Crystal & Space group & measured & Method & ΔHf [eV/atom] \\
\hline
AgCuSb2Te2S2 & No. 36 & - & vdW-DF3-opt2 & -0.1 \\
BiCu3O4 & P1 & - & r2SCAN+rVV10 & -0.8 \\
CoInIrS4 & No. 91 & - & r2SCAN+rVV10 & -0.6 \\
Zn3ZrS5 & Pmn21 & - & r2SCAN+rVV10 & -1.2 \\
CuMgNiCoSe4 & No. 35 & - & r2SCAN+rVV10 & -0.5 \\
SnS3 & No. 11 & - & r2SCAN+rVV10 & -0.4 \\
Ba3ScRhBi4 & No. 8 & - & DFT-r2SCAN & -0.9 \\
BaAu3GaS4 & No. 20 & - & DFT-r2SCAN & -0.8 \\
Hg4PoTe3 & No. 215 & - & r2SCAN+rVV10 & -0.1 \\
TiCoZnSb2 & No. 6 & - & r2SCAN+rVV10 & -0.4 \\
MgSc2S4 & No. 12 & - & DFT-r2SCAN & -2.0 \\
BaNi2O2 & I41/amd & - & DFT-r2SCAN & -1.4 \\
ordered AlTe0.5S2.5 & No. 166 & - & r2SCAN+rVV10 & -0.7 \\
FeF3 & No. 140 & FeF3 (trigonal, R-3c): formation enthalpy = -1042 kJ/mol, or -2.7 eV/atom & r2SCAN+U & -2.6 \\
La2PdSiO6 & P212121 & - & DFT-r2SCAN & -2.9 \\
MgFeV4O12 & No. 10 & - & r2SCAN+U & -2.4 \\